r2SCAN gives the (10-11) surface of Ru2B [P63/mmc] a work function φ of 5.0 eV. r2SCAN gives a (11$\bar{2}$0) slab of Mo$_3$Nb$_2$Ta [#164] a work function φ of 4.5 eV. r2SCAN predicts that a (110) slab of CdAgPt$_2$ [#139] has a work function φ of 4.7 eV. r2SCAN predicts that the (111) surface of V2C [Pbcn] has a work function φ of 3.6 eV. r2SCAN predicts that a (110) slab of SnIn$_3$Cu$_2$ [#42] has a work function φ of 4.1 eV. r2SCAN predicts that a (112) slab of OsFeNb$_2$Sb$_2$ [#115] (non-spin-polarized) has a work function φ of 4.2 eV. PBEsol predicts that a (100) slab of IrMgH$_2$ [#123] has a work function φ of 3.1 eV. r2SCAN gives a (201) slab of IrMo$_5$B$_4$ [#83] a work function φ of 4.8 eV.